Calculated properties

Formula	Case	Functional	Remark	Intrinsic-atomic-orbital (IAO) charge of O (ground state) [e]
SiO2 on the polar faces of 4H-SiC	O atom (bonded to 2 Si at 1.65 Å with an angle of 164°; 2.6 Å from the defect's centre; 2.4 Å into the amorphous SiO2 from the interface at the Si face (0001) of 4H-SiC) at a Si dangling bond (backed by three C) with added SH (charge +1; spin moment 1 μB; 0.7 Å into the amorphous SiO2 from the interface at the Si face (0001) of 4H-SiC) in a stack	HSE06	one small model of the interface	-0.87
model 2 of the SiO2/Si(111) interface	O atom (bonded to 1 Si at 1.56 Å; 0.0 Å from the defect's centre; 0.7 Å into the amorphous SiO2 from the interface) at an O dangling bond (backed by one Si) (charge 0; spin moment 1 μB; 0.7 Å into the amorphous SiO2 from the interface) in a stack	HSE06	one small model of the interface; not converged with the cell's size	-0.82